Simulation summary

Calculations on SrAg₂Se₂ (P3̄m1) with DFT (r2SCAN) yield a CBM effective mass of 0.13 mₑ.
With DFT (LDA), we obtain for Hg5S3Te2 (I-4m2) a ΔHf of -0.20 eV atom⁻¹.
Calculations on LiRhSe₂ (P3̄m1) with hybrid DFT (HSE06) (remark: doubtful) yield a CBM effective mass of 0.49 mₑ.
With hybrid DFT (HSE06), we obtain for Ti₃Te (Cmcm) (remark: without LO-TO splitting) an ω_max(Γ) of 300 1/cm.
Calculations on SrMgPd2Zn2 (P-3m1) with r²SCAN+SOC yield a ΔHf of -0.55 eV atom⁻¹.
Calculations on TaSnPtS₆ (Cm) with r²SCAN+rVV10 yield a cell volume per atom of 21.0 Å³ per atom.
Calculations on BaMgZrSe4 (P4/nbm) (+2.4% biaxial strain in the (001) plane) with PET-OMat-S (machine-learned potential) yield a lowest ω_opt(Γ) (< 0 if imaginary) of 35.79 1/cm.
With DFT (r2SCAN), we obtain for YAgSSe (Cmm2) a directionally averaged hole effective mass (harmonic mean) of 0.601 mₑ and a structural energy difference relative to the P21 form of 0.45 meV/atom.
With DFT (r2SCAN), we obtain for InBPAs (P3m1) (remark: without LO-TO splitting) an ω_max(Γ) of 697 1/cm.
Calculations on ZrRuSi2 (R-3m) with DFT-PBEsol yield a lowest ω_opt(Γ) (< 0 if imaginary) of 144.8 1/cm.
Calculations on Fr₂Rb₂Ag₄TeSe₃ (Cm) with DFT-PBEsol yield a ΔHf of -0.62 eV atom⁻¹.
Calculations on CaAuH₃ (R3m) with hybrid DFT (HSE06) yield a mass density of 6.180 g/cm^3, an average nearest-neighbor distance of 1.836 Å, an a of 5.259 Å, a length of lattice vector c of 8.078 Å and an average distance from the Ca site to its 9 nearest neighbors of 2.615 Å.
With DFT (LDA), we obtain for ScAl₂CNO (R3̄m) (uniaxial strain ∥ [112̄0]: +1.5%) (remark: doubtful: the gap is so narrow that the bands may be crossed or inverted) a computed E_gap of 0.11 eV.
Calculations on SrMgIrGa (R3m) (lattice fixed to that of SrMgNiGa) with DFT-PBEsol yield a ρλ figure of merit for c-axis transport of 60.47 10⁻¹⁶ Ω m².
With hybrid DFT (HSE06), we obtain for Ti2CuAg3 (P-6m2) (+1.5% biaxial strain in the (11-20) plane) a N(E) within ~0.2 eV of EF of 0.579 states/eV per atom, a strain energy of 4.238 meV/atom and a mean in-plane stress (negative in compression) of 2.607 GPa.
Calculations on W2AlNi (Pmm2) with hybrid DFT (HSE06) yield a N(E) within ~0.2 eV of EF of 0.664 states/eV per atom and a mean Fermi velocity ⟨vF⟩ of 3.033 10⁵ m/s.
With SCAN0, we obtain for lithium sodium sulfate (NaLiSO₄) (I4̄) a computed E_gap of 8.68 eV.
With DFT (r2SCAN), we obtain for Cd₆S₃SeTe₂ (P3m1) (remark: without LO-TO splitting) an ω_max(Γ) of 287 1/cm.
With DFT-PBEsol, we obtain for CaSc₂Ni₃ (P4/mmm) (remark: without LO-TO splitting) an ω_max(Γ) of 265 1/cm.
With HSE03, we obtain for BaAg2SeTe (P3m1) a computed lowest direct band-gap energy E_dir of 1.169 eV.
With DFT-PBEsol, we obtain for SrAg₂GaGe (I4mm) a lowest ω_opt(Γ) (< 0 if imaginary) of 48.49 1/cm, an ab-plane electron-phonon resistivity at room temperature of 22.43 uOhm cm, a phonon-induced electrical resistivity in the c direction at room temperature of 10.55 uOhm cm, a total EPC strength λ of 0.425 and an electronic MFP λe (T = 300 K) of 8.819 nm.
Calculations on D03 trimanganese silicide (uniaxial strain ∥ [001]: -1.2%) with hybrid DFT (HSE06) (remark: doubtful) yield a strain energy of 1.172 meV/atom and an applied uniaxial stress (σ > 0 for tension) of -2.656 GPa.
With hybrid DFT (HSE06), we obtain for Ca₄Mg₂SSe₅ (C2/m) (remark: doubtful: it includes the strain energy of another functional's geometry) an enthalpy of mixing ΔH_mix from the C2/m end members Mg₆SSe₅ and Ca₆SSe₅ of 31.27 meV/atom.
Calculations on Mg₃ZrPd₄ (P4/mmm) with DFT-PBEsol (remark: without LO-TO splitting) yield an ω_max(Γ) of 293 1/cm.
With DFT-PBEsol, we obtain for Ga₃AlN₃Sb (Cm) a bulk modulus of 125 GPa.
Calculations on YSc₅N₆ (P3̄m1) with DFT-PBEsol yield a lowest ω_opt(Γ) (< 0 if imaginary) of 102.5 1/cm.
With revTPSS, we obtain for AlGa₃P₄ (P3m1) (remark: doubtful: it includes the strain energy of another functional's geometry) a ΔHf of -0.42 eV atom⁻¹.
Calculations on Li₂CdSiSe₃Te (Cm) with SevenNet-l3i5 (machine-learned potential) yield a bulk modulus of 30 GPa.
Calculations on MoAl₂ (Pmmn) (lattice fixed to that of TiAl₂) with r²SCAN+rVV10 yield a N(E) within ~0.2 eV of EF of 0.533 states/eV per atom.
Calculations on Ga₂S₂Se (Cc) with PBEsol+D3(BJ) yield a ΔHf of -0.69 eV atom⁻¹.
Calculations on InB₃N₂As₂ (P3m1) with hybrid DFT (HSE06) yield a N(E) within ~0.2 eV of EF of 0.042 states/eV per atom.
Calculations on Ba₄AsSe₂Cl (P2/m) with DFT (r2SCAN) yield a computed lowest direct band-gap energy E_dir of 0.811 eV.